{"formula": "m-HfO2", "case": "Si_Hf-S_O pair, in its lowest form at each charge", "xc": "HSE06 hybrid DFT", "remark": "not checked against measurements", "lowest eigenvalue of the elastic dipole tensor in charge state 0 (positive for lattice expansion) [eV]": 4.3, "P_2 (q = 0), elastic dipole tensor eigenvalue with P_1 ≤ P_2 ≤ P_3 (positive for expansion) [eV]": 7.2, "largest principal value of the elastic dipole tensor in charge state 0 (positive for lattice expansion) [eV]": 18.4}
{"formula": "4H-SiC", "sg": "P63mc", "case": "C on Si's site next to Mg on Si's site, in its lowest form at each charge", "xc": "DD-r²SCAN", "remark": "not checked against measurements", "minimum principal component of the elastic dipole tensor, charge state -2, Fermi level at the valence band maximum (positive for expansion) [eV]": -6.5, "elastic dipole P_mid (intermediate eigenvalue, positive for outward expansion of the crystal), charge -2, E_F = VBM [eV]": -1.9, "largest eigenvalue of the defect force-dipole tensor at charge -2, with the Fermi level at the valence band edge (positive when the defect expands the lattice) [eV]": 0.6}